DFT results

PET-OMAD-S (machine-learned potential) run on Sn5SSe3Te [R3m] finished: volume = 26.6 Å³/atom
DFT (PBEsol) run on C3 Nb1 Ti1 W1 [Amm2] finished: volume = 10.7 Å³/atom
PET-MAD-S 1.6 (machine-learned potential) run on B5P3Sb2 [R3m] finished: elastic constant C44 = 101.8 GPa, Poisson's ratio (Hill average) = 0.180, Vickers hardness (empirical estimate) = 17.32 GPa, longitudinal speed of sound in a polycrystal = 8.009 km/s, transverse speed of sound in a polycrystal = 5.005 km/s, elastic Debye temperature = 678.5 K
PET-OMat-S (machine-learned potential) run on MoWAl [Cmcm] (remark: without LO-TO splitting) finished: highest zone-center phonon = 341 cm-1